With transition-state theory on PBEsol with r2SCAN+rVV10's prefactor, we obtain for a single Mo adatom on Cu(111) with 0.25 ML Ti substituted into the top layer (remark: not checked against measurements; the added element's arrangement is assumed; the prefactor is assumed, and may be tenfold off) an exchange rate per path with a surface atom at 25 °C of 3.0 s⁻¹, an exchange rate per path with a surface atom at 100 °C of 880 s⁻¹, an exchange rate per path with a surface atom at 250 °C of 570000 s⁻¹ and an exchange rate per path with a surface atom at 400 °C of 2.1e+07 s⁻¹.